r2SCAN run on LaYGa6 (space group P4/mmm) finished: average partial charge on lanthanum by Bader partitioning = 1.22 e, average partial charge on yttrium by Bader partitioning = 1.49 e, average partial charge on gallium by Bader partitioning = -0.45 e
r2SCAN run on CaPd4Au8 (space group I4/mmm) finished: atomic volume = 18.2 Å³/atom
r2SCAN run on GdCu2In (space group Fm-3m) finished: ΔHf = -0.32 eV/atom
r²SCAN+U run on MgMnVF6 (space group P42nm) finished: valence-band hole effective mass within the ab plane = 48 m₀